{"formula": "TiMo2", "sg": "Fmmm", "case": "(010) surface, 6.9 Å film", "xc": "DFT (LDA)", "DOS within ~0.2 eV of E_F [states/eV per atom]": 1.350}
{"formula": "BaTl2", "sg": "P63/mmc", "case": "(10-10) surface, 9.1 Å film", "xc": "DFT-PBEsol", "DOS within ~0.2 eV of E_F [states/eV per atom]": 1.054}
{"formula": "WGeSi", "case": "(100) film, about 8 Å thick, with Ti for the outermost Ge", "xc": "DFT-PBE", "DOS within ~0.2 eV of E_F [states/eV per atom]": 0.578}
{"formula": "CuO", "sg": "P42/mmc", "case": "(101) surface, 5.1 Å film", "xc": "PBE+D3(BJ)", "DOS within ~0.2 eV of E_F [states/eV per atom]": 0.707}
{"formula": "RuReTa2 (110) surface", "sg": "Fm-3m", "case": "9.0 Å film", "xc": "DFT-PBEsol", "DOS within ~0.2 eV of E_F [states/eV per atom]": 0.703}
{"formula": "Cu3AgCo (010) surface", "sg": "Imm2", "case": "7.2 Å film", "xc": "DFT-PBEsol", "DOS within ~0.2 eV of E_F [states/eV per atom]": 0.906, "spin polarization around the Fermi energy [%]": -67.32, "largest on-site spin moment [μB]": 1.779}
{"formula": "δ-Al3Ni2", "sg": "P-3m1", "case": "(0001) surface, 14.7 Å film", "xc": "PBE+D2", "DOS within ~0.2 eV of E_F [states/eV per atom]": 0.262}